Computed values

Crystal & Space group & Case & Method & Strong-absorption onset (α = 10 μm⁻¹) [eV] & Spectral reflectance at 589 nm [%] & RI at 589 nm & Imaginary part of the refractive index at 589 nm & RI at 193 nm & Imaginary part of the refractive index at 193 nm \\
\hline
rhombohedral KTlBa$_{2}$Br$_{6}$ & R3 & - & sX-LDA & 4.951 & 8.097 & 1.795 & 0.000 & 1.997 & 1.069 \\
rhombohedral Na$_{5}$InF$_{8}$ & R$\bar{3}$m & initial symmetry R$\bar{3}$m & r²SCAN & 7.405 & 2.056 & 1.335 & 0.000 & 1.466 & 0.068 \\